[PET-OMat-S (machine-learned potential)] Co5Ni2Rh(100) surface (Pmmn), 8.1 Å thick: specific surface energy = 2.03 J/m^2
[rev-vdW-DF2] La2P2Pd5 (P4/mmm), neutral C in an interstitial position (C_i), 36-atom cell, μi = μi(pure element) (remark: doubtful: it includes the strain energy of another functional's geometry): formation energy E_f = 1.79 eV
[HSE06] clinopyroxene GeMgO3, S on the O site (SO) (site 2 of 3), 1/24 substitution: substitution energy = 3.64 eV
[HSE06] La2Se3(0001) surface (R-3c), 13.0 Å thick: theoretical bandgap = 2.94 eV [expt.: bulk La2Se3 (I-43d): band gap 2.3 eV]